Computed values

At the PBEsol level, the (11$\bar{2}$0) surface plane of intermetallic SrCu$_{2}$Sn [R$\bar{3}$m] (8.9 Å film) shows a density of electronic states g(E) within roughly 0.2 eV on either side of the Fermi level of 0.369 states/eV per atom.
According to r2SCAN, the (110) surface plane of intermetallic YAu$_{4}$ [C2/m] (10.6 Å film) has a density of electronic states g(E) within roughly 0.2 eV on either side of the Fermi level of 0.347 states/eV per atom.
At the r2SCAN level, the (11-20) surface of PtAg3 [R-3m] (8.4 Å film) (remark: doubtful) shows a density of electronic states g(E) within roughly 0.2 eV on either side of the Fermi level of 0.389 states/eV per atom.
According to HSE06, the (110) surface plane of intermetallic Co$_{3}$Pt$_{4}$Cu [P4/mmm] (7.6 Å film) (remark: doubtful: the cells may be in different spin or electronic states, so their differences needn't come from the stated change) has a density of electronic states g(E) within roughly 0.2 eV on either side of the Fermi level of 0.320 states/eV per atom, a spin polarisation of the electronic states near the Fermi level of -27.15 % and a largest single-site spin moment (m$_{max}$) of 2.583 μB.
According to r2SCAN, the (101) surface plane of intermetallic W$_{5}$RuPt$_{4}$ [P4/mmm] (10.8 Å film) has a density of electronic states g(E) within roughly 0.2 eV on either side of the Fermi level of 0.876 states/eV per atom.
At the vdW-DF2 level, a (010) film of intermetallic Mg$_{2}$NiGa$_{3}$ (about 8 Å thick (on the ordered crystal's own axes), with Li for the outermost Mg) (remark: doubtful) shows a density of electronic states g(E) within roughly 0.2 eV on either side of the Fermi level of 0.415 states/eV per atom.
At the SG4 level, a sheet of TaMoS$_{2}$Se$_{2}$ [Pmc2$_{1}$] (1 layer) shows a density of electronic states g(E) within roughly 0.2 eV on either side of the Fermi level of 0.514 states/eV per atom.
According to r²SCAN+SOC, the (0001) surface plane of intermetallic Ti$_{2}$TaMo$_{2}$ [R$\bar{3}$m] (4.6 Å film) has a density of electronic states g(E) within roughly 0.2 eV on either side of the Fermi level of 1.001 states/eV per atom.
At the LDA level, SrPdP (strontium palladium phosphide) [I4$_{1}$md] shows a density of electronic states g(E) within roughly 0.2 eV on either side of the Fermi level of 0.442 states/eV per atom.
According to HSE06, Mo$_{2}$O$_{3}$ (molybdenum oxide) [R$\bar{3}$c] has a density of electronic states g(E) within roughly 0.2 eV on either side of the Fermi level of 0.110 states/eV per atom.
At the PBEsol level, the (001) surface plane of intermetallic NbRh [Pmma] (4.8 Å film) (remark: doubtful) shows a density of electronic states g(E) within roughly 0.2 eV on either side of the Fermi level of 0.884 states/eV per atom.
According to PBEsol, the (101) surface of SrScAs [P4/nmm] (11.6 Å film) has a density of electronic states g(E) within roughly 0.2 eV on either side of the Fermi level of 0.900 states/eV per atom.